{"formula": "(11-20) Cd2HgSSe2 surface", "sg": "P3m1", "case": "8.5 Å film", "xc": "HSE06", "surface energy [J/m2]": 0.26}
{"formula": "clinopyroxene CaZnGe2O6", "sg": "C2/c", "case": "(001) surface, 10.5 Å film", "xc": "PBEsol", "surface energy [J/m2]": 0.82}
{"formula": "(10-11) Ir3Zn2 surface", "sg": "R-3m", "case": "7.1 Å film", "xc": "PET-OMAD-S (machine-learned potential)", "surface energy [J/m2]": 2.32}
{"formula": "CaZnAs", "sg": "C2/m", "case": "(010) surface, 6.3 Å film", "xc": "r2SCAN+rVV10", "surface energy [J/m2]": 0.83}
{"formula": "(001) ScGe surface", "sg": "Pnma", "case": "8.1 Å film", "xc": "PET-MAD-S 1.6 (machine-learned potential)", "surface energy [J/m2]": 1.64}
{"formula": "(110) TiCoNiZn surface", "sg": "F-43m", "case": "6.1 Å film", "xc": "PBEsol", "surface energy [J/m2]": 2.16}
{"formula": "(110) Y4Au3Zn surface", "sg": "P4/mmm", "case": "12.6 Å film", "xc": "HSE12s", "remark": "doubtful: it includes the strain energy of another functional's geometry", "surface energy [J/m2]": 1.08}
{"formula": "(010) Cd2HgS2Te surface", "sg": "Imm2", "case": "12.9 Å film", "xc": "HSE06", "surface energy [J/m2]": 0.38}
{"formula": "(100) LaAg2SnGe surface", "sg": "I4mm", "case": "8.8 Å film", "xc": "r²SCAN", "surface energy [J/m2]": 1.10}
{"formula": "(11-20) LaCu2InO4 surface", "sg": "P-3m1", "case": "5.4 Å film", "xc": "MACE-MPA-0 (machine-learned potential)", "surface energy [J/m2]": 0.69}
{"formula": "(100) KMnCl3 surface", "sg": "P4/mbm", "case": "6.9 Å film", "xc": "r²SCAN", "remark": "not the ground state", "surface energy [J/m2]": 0.19}
{"formula": "La2InGe", "sg": "Amm2", "case": "(010) surface, 6.9 Å film", "xc": "HSEsol", "remark": "doubtful: it includes the strain energy of another functional's geometry", "surface energy [J/m2]": 1.22}
{"formula": "(010) Zr2CoSi surface", "sg": "Pmc2_1", "case": "5.3 Å film", "xc": "r2SCAN+rVV10", "surface energy [J/m2]": 2.42}
{"formula": "(110) Zr2TaFe surface", "sg": "P4mm", "case": "4.4 Å film", "xc": "HSE06", "remark": "doubtful: it includes the strain energy of another functional's geometry", "surface energy [J/m2]": 1.77}
{"formula": "(11-20) InSnSb surface", "sg": "R3m", "case": "6.3 Å film", "xc": "mBEEF", "remark": "doubtful: it includes the strain energy of another functional's geometry", "surface energy [J/m2]": 0.29}
{"formula": "Y5InSe4", "sg": "I4/m", "case": "(100) surface, 9.2 Å film", "xc": "HSE06", "remark": "doubtful: it includes the strain energy of another functional's geometry", "surface energy [J/m2]": 0.81}
{"formula": "Mo3CrC4", "sg": "Imm2", "case": "(100) surface, 7.1 Å film", "xc": "MACE-MPA-0 (machine-learned potential)", "surface energy [J/m2]": 2.95}
{"formula": "(100) ZrTi2SiO8 surface", "sg": "Cmmm", "case": "9.5 Å film", "xc": "HSE06", "surface energy [J/m2]": 1.05}
{"formula": "(100) NbPd4 surface", "sg": "I4/m", "case": "15.6 Å film", "xc": "HSE06", "remark": "doubtful: it includes the strain energy of another functional's geometry", "surface energy [J/m2]": 1.93}
{"formula": "Hf2ZrIrN", "sg": "Cmcm", "case": "(110) surface, 9.3 Å film", "xc": "r²SCAN", "surface energy [J/m2]": 2.23}
{"formula": "GaAlNAs", "sg": "Pmn21", "case": "(110) surface, 12.6 Å film", "xc": "r²SCAN", "remark": "doubtful: it includes the strain energy of another functional's geometry", "surface energy [J/m2]": 0.80}
{"formula": "(100) Ca2Sc2Sb2P surface", "sg": "I4/mmm", "case": "4.8 Å film", "xc": "r2SCAN+SOC", "remark": "doubtful: it includes the strain energy of another functional's geometry", "surface energy [J/m2]": 0.63}
{"formula": "(001) YGeBi surface", "sg": "Cmcm", "case": "12.4 Å film", "xc": "PBEsol", "surface energy [J/m2]": 0.78}
{"formula": "(001) LaNiGe2 surface", "sg": "Pnma", "case": "10.5 Å film", "xc": "r²SCAN", "surface energy [J/m2]": 1.23}